Calculations on substitutional Al at the Ti site 3.8 Å below the Si/Ti-terminated Ti5Si3(0001) surface with RPBE on rescaled rev-vdW-DF2 geometries (remark: the same calculation in rev-vdW-DF2 missed its lab check on pure metals; not fully relaxed) yield a formation energy of substitutional Al on the Ti site (referenced to the elemental solids) of 1.04 eV.